| Crystal | Space group | Theory | Result |
|---|---|---|---|
| Ag4ZnAl | Cmmm | r2SCAN meta-GGA | states at the Fermi level 0.24 per eV per atom |
| RbTlPaBr₆ | P-31c, No. 163 | HSE06 hybrid DFT | computed band gap 3.28 eV |